Computed values

titanium disilicide in Fddd, bound Br–vacancy pair, with the vacancy on the Si site,, bromine with 5 Ti and 9 Si in its coordination shell
functional: r²SCAN
QTAIM atomic charge q(Br): -0.77 e
bromine atomic volume V from Bader partitioning: 18.6 Å3

excess nitrogen atom in a-Ta4N5, in one cell, at the highest saddle of the easiest endless path, with nearby atoms N 1.39, Ta 2.03, Ta 2.07, Ta 2.41 Å away, without zero-point energy
functional: RPBE on rescaled r2SCAN geometries
remark: not checked against measurements; an unconverged hop may be higher; exchange with the host's own atoms wasn't searched, and may be easier; for H in metallic glasses such barriers are mostly above the measured ones; a learned potential made the glass
activation energy for permeation per atom relative to N2 gas: 2.06 eV
activation energy for diffusion: 3.35 eV

gallium mononitride, point defect Er(Ga), charge state 0, 1×10²⁰ defects per cm³
functional: PBEsol (partly with r2SCAN force constants) + T-matrix and Boltzmann transport
remark: the same calculation in r2SCAN missed its lab check; from a small supercell, whose images affect the defect strongly
mean rate of pure mass-difference scattering of phonons by defects at 1 THz: 0.11 ns⁻¹
mean rate of pure mass-difference scattering of phonons by defects at 1.5 THz: 0.66 ns⁻¹
mean rate of pure mass-difference scattering of phonons by defects at 2 THz: 2.9 ns⁻¹
mean rate of pure mass-difference scattering of phonons by defects at 3 THz: 51 ns⁻¹
mean rate of pure mass-difference scattering of phonons by defects at 4 THz: 69 ns⁻¹
mean rate of pure mass-difference scattering of phonons by defects at 6 THz: 29 ns⁻¹

amorphous InGaZnO4 of low density (5.53 g/cm³), In atom (bonded to 5 O; 3.90 Å from the defect) at an O vacancy (charge +2; the missing O was bonded to 2 In, 1 Ga and 1 Zn; nearest metals Ga at 2.0 Å, Zn at 2.0 Å, In at 2.2 Å, In at 2.7 Å and In at 2.8 Å)
functional: r²SCAN
remark: not checked against measurements; a learned potential made the glass; without the cell's charged background, about 0.2 eV higher per unit of positive charge; with the core hole its sign may differ
initial-state In 1s binding energy relative to the average for indium in the defect-free film: 0.08 eV
initial-state In 1s core-level binding energy shift relative to the same atom in the defect-free structure: 0.00 eV

gaseous [ZnF2]2, name: zinc difluoride dimer
functional: B2GP-PLYP-D3(BJ)//ωB97X-D3(BJ)
remark: not checked against measurements
adiabatic ionization energy (AIE) including structural rearrangement of the cation: 12.85 eV
EA_vert: 0.89 eV
adiabatic electron affinity (AEA) for forming the rearranged anion: 1.88 eV
vertical detachment energy of the rearranged negative ion: 3.67 eV

breaking of the Si-C bond in a cluster model of SiC or SiCO, SiF3-CH2SiH3, by H2O in the aqueous phase, +3 explicit H2O, pure H2O, associative
functional: r2SCAN-D4/SMD//B3LYP-D4
remark: this method missed its lab check
ΔG of the product complex vs. separated reactants (25 °C): -60.5 kJ/mol

HfAl in Cmcm, exactly stoichiometric
functional: RPBE + transition-state theory with r2SCAN vibrations
remark: the same calculation in r2SCAN missed its lab check on diffusion in compounds; a lower path may exist
Ea of Al net-transport diffusivity (not tracer) at 300 °C, ∥ c: 2.89 eV
lg D of Al parallel to c at 100 °C, mass-transport diffusivity rather than tracer diffusivity, D in cm² s⁻¹: -40.1
lg D of Al parallel to c at 300 °C, mass-transport diffusivity rather than tracer diffusivity, D in cm² s⁻¹: -26.5
lg D of Al parallel to c at 400 °C, mass-transport diffusivity rather than tracer diffusivity, D in cm² s⁻¹: -22.7

gas-phase dissociative electron attachment e⁻ + InMe(tBu) → In(tBu)⁻ + CH3
functional: ωB97M-V//ωB97X-D3(BJ)
remark: not checked against measurements
thermodynamic threshold (T = 0 K): 0.93 eV

the reactant complex of the gas-phase reaction HfI4 + Si(NH2)4 → Hf(NH2)I3 + SiI(NH2)3, singlet; second reactant: a molecular model of an amino group; surface modeled: silicon nitride
functional: r2SCAN-D4//ωB97X-D3(BJ)
remark: not checked against measurements
enthalpy relative to the separated reactants at 298 K: -144.0 kJ/mol

monoclinic gallium sesquioxide, Ga(i)-Mg(Ga) associate, charge state +2, at two Ga sites coordinated by 4 O at 1.84–1.87 Å and 6 O at 1.94–2.07 Å, respectively
functional: r²SCAN
q_Bader(O) for one atom 0.9 Å from the defect center: -1.33 e
q_Bader(Ga) for one atom 1.1 Å from the defect center: 1.83 e
q_Bader(Ga) for one atom 2.0 Å from the defect center: 1.94 e
O Bader charge averaged over 2 atoms of the type with the lower signed value among 2 types 2.4 Å from the defect center: -1.33 e
Bader charge of one O atom 2.4 Å from the defect center (higher value of the 2 types at that distance): -1.27 e
avg. Bader charge (2 O sites, 2.7 Å from defect center): -1.29 e

beta-ZrF4 (100), ligand transfer F* + SiCl2(CH3)2 → Cl* + SiFCl(CH3)2, which hands Cl to a top Zr atom (originally bonded to 6 F), 1.54 nm^2 surface supercell
functional: r2SCAN+rVV10
remark: not checked against measurements
E_ads of the reactant prior to reaction (more negative = stronger binding): -0.89 eV
reaction energy at infinite separation of both reactants and products: -0.22 eV
energy of the adsorbed product state with respect to the separated reactants: -0.91 eV
energy of the desorbed gaseous product relative to its adsorbed state: 0.69 eV

pristine (100) surface of TiN, reaction Ru(EtCp)(dmpd) → Ru(dmpd)* + EtCp* (Ru(EtCp)(dmpd) = (2,4-dimethylpentadienyl)(ethylcyclopentadienyl)ruthenium) at a full inhibitor layer of ethanol (bound by EtOH → C2H5O* + ½ H2; 6.7 per nm²), 1.78 nm² surface unit cell, gas-phase pressure of 10 Pa
functional: transition-state theory on rev-vdW-DF2//r2SCAN+rVV10
remark: not checked against measurements; a surface atom is drawn up, over an unknown barrier; from a constrained structure, not a true saddle; with estimated vibrations
Arrhenius activation energy of the reaction from the adsorbed state at 250 °C: 6.62 eV
lg(k/s⁻¹) for the reaction starting from the adsorbed state, 250 °C: -49.9
decadic logarithm of the reaction probability per incident molecule at 250 °C: -65.2

Ti on Hf's site near the interface of amorphous HfO2 on amorphous SiO2, 0.4 Å into the amorphous HfO2 from interface 2, at a site bonded to 7 O
functional: HSE06
remark: one site in one model; not converged with the cell's size; this method missed its lab check
0/-1 CTL referenced to the VBM of amorphous HfO2: 3.20 eV
CTL (0/-1) depth below the a-HfO2 CBM: 2.35 eV
0/-1 CTL referenced to the VBM of amorphous SiO2: 3.67 eV
CTL (0/-1) depth below the a-SiO2 CBM: 3.80 eV

In2O3 in the amorphous state, O atom (bonded to 4 In; 2.53 Å from the defect) at an O vacancy holding one H (charge -1; as H on metal; the missing O was bonded to 3 In; nearest metals In at 1.4 Å, In at 1.9 Å, In at 2.3 Å, In at 3.1 Å and In at 3.8 Å)
functional: r²SCAN
remark: such values missed their lab check; a learned potential made the glass; metals trap two of the electrons, and in HSE06 such forms are almost never as stable as charge +1
C_Q(¹⁷O): -0.76 MHz
EFG tensor asymmetry: 0.85

O-deficient site (V_O) with added N close to the a-Al2O3/a-In3GaZn2O8 interface, distance from interface 2 into the amorphous In3GaZn2O8: 0.6 Å
functional: r²SCAN
remark: one site in one model; the glass itself may hold the carrier; includes a wider rearrangement of the stack; the same calculation in HSE06 missed its lab check
+3/+1 CTL referenced to the VBM of amorphous In3GaZn2O8: 0.60 eV
+3/0 CTL referenced to the VBM of amorphous In3GaZn2O8: 0.60 eV

wurtzite Al0.75Sc0.25N with In on 16.7% of the cation sites, stress-free, one quasi-random Al28Sc12In8N48 cell
functional: HSE06
remark: not checked against measurements
a: 3.283 Å
c-axis lattice parameter: 5.152 Å